Cs3NbF8 (I-42m) by r2SCAN meta-GGA -> calculated band gap 4.59 eV
In2AlTeI3 (P2_1, no. 4) by HSE06 hybrid DFT -> calculated band gap 1.77 eV